Simulation summary

Calculations on amorphous Al-Y-O (cation ratio Al:Y = 60:40) with r²SCAN+rVV10 (remark: a learned potential made the glass; this method failed its lab check; its conductivities tend to be low) yield a diffuson thermal conductivity (Allen-Feldman) at 300 K of 1.00 W/m·K and an α(300 K) of 0.427 mm²/s.
With DFT (r2SCAN), we obtain for amorphous LaSiSrON (27.2 at.% La, 10.3 at.% Si, 3.7 at.% Sr, 46.5 at.% O and 12.4 at.% N) (remark: a learned potential made the glass) a static dielectric constant of 20.305.
With DFT (r2SCAN), we obtain for amorphous Si82Y18 oxynitride with 9% N (remark: a learned potential made the glass) a formation energy per atom of -2.849 eV per atom.
With hybrid DFT (HSE06), we obtain for amorphous Se-Ge-Sb (21 at.% Ge and 18 at.% Sb, balance Se) (remark: a learned potential made the glass) a calculated bandgap without tail states of 2.054 eV.